1. orthorhombic MgZn4SeTe4 [#44]: DFT-PBEsol static relative permittivity 10.6
2. tetragonal Bi2VSbO8 [#82]: DFT-r2SCAN (remark: doubtful: two programs disagree under PBEsol) static relative permittivity 49.2
3. rhombohedral In2Al3As3P2 [#160], +1% biaxial strain in the (0001) plane: r2SCAN+D4 static relative permittivity 11.2
4. tetragonal BaSrCa2P2O [#107]: DFT-PBEsol (remark: doubtful) static relative permittivity 24.4
5. orthorhombic NaIn2I3 [#71]: DFT (LDA) static relative permittivity 16.7
6. monoclinic ZnN6 [#5], +1% uniaxial strain along [100]: DFT-r2SCAN static relative permittivity 5.0
7. hexagonal NaLuO2 [#194], at 4 GPa: DFT-r2SCAN static relative permittivity 12.5
8. tetragonal Na2LiSbS4 [#111]: DFT-r2SCAN static relative permittivity 3.5
9. LuRhF6 [R-3]: DFT-PBEsol static relative permittivity 5.7
10. tetragonal ScCuO2 [#113]: DFT-PBEsol (remark: doubtful) static relative permittivity 32.1
11. orthorhombic Cs2AuAs [#63]: DFT-PBEsol (remark: doubtful) static relative permittivity 14.2
12. tetragonal TiSnO4 [#109]: DFT-PBEsol (remark: doubtful: two programs disagree under PBEsol) static relative permittivity 101.2
13. monoclinic YInGe2O7 [#5], +2% biaxial strain in the (001) plane: DFT-PBEsol static relative permittivity 11.2
14. PbF4 [Fdd2], on the lattice of ZrF4: DFT-r2SCAN static relative permittivity 15.5
15. RbCl2 [I4/mmm]: DFT-r2SCAN static relative permittivity 8.7
16. orthorhombic ordered Al0.8Ga0.2N [#71], -3.6% biaxial strain in the (001) plane, other dimensions held: DFT-PBEsol static relative permittivity 17.5
17. orthorhombic SrCaPb2O6 [#26]: DFT-r2SCAN (remark: doubtful) static relative permittivity 29.2
18. RbIrTe2 [P63/mmc], on the lattice of CsIrTe2: DFT-r2SCAN static relative permittivity 13.4
19. CsScCdBr6 [P312]: DFT-r2SCAN static relative permittivity 7.1
20. monoclinic NaGaSe2O8 [#12]: DFT-r2SCAN static relative permittivity 7.9
21. triclinic Zn2Si2P2SbAs [#1]: DFT-r2SCAN (remark: doubtful) static relative permittivity 12.9
22. monoclinic MgH4O2Br2 [#12]: DFT-r2SCAN static relative permittivity 5.0
23. monoclinic InB3N4 [#8]: DFT-PBEsol (remark: doubtful) static relative permittivity 12.8
24. PbMg4SeTe4 [I4/mmm], at 4 GPa: DFT-PBEsol (remark: doubtful) static relative permittivity 26.3
25. rhombohedral MgSe [#160]: DFT-PBEsol static relative permittivity 7.3
26. Mg2Nb2O7 [C2/m]: DFT-PBEsol static relative permittivity 18.6
27. monoclinic Li2LaScTe4 [#10]: DFT-r2SCAN (remark: doubtful) static relative permittivity 31.3
28. RbBa2TaO5 [Immm], +0.8% biaxial strain in the (010) plane: DFT-PBEsol (remark: doubtful: two programs disagree under PBEsol) static relative permittivity 48.7
29. monoclinic K2CdSiS3Te [#8]: DFT-PBEsol static relative permittivity 8.6
30. monoclinic PbCd4Te2Se3 [#8]: DFT-r2SCAN static relative permittivity 11.4
31. monoclinic ordered Si0.75Ge0.25O2 [#3]: DFT-PBEsol static relative permittivity 12.0
32. orthorhombic ordered Sr0.75Ca0.25Se [#65]: DFT-PBEsol static relative permittivity 11.9